DFT results

| Compound | Space group | Functional | Theoretical band-gap energy [eV] |
|---|---|---|---|
| Ra<sub>2</sub>CdO<sub>3</sub> | Cmc2<sub>1</sub>, orthorhombic | HSE | 2.20 |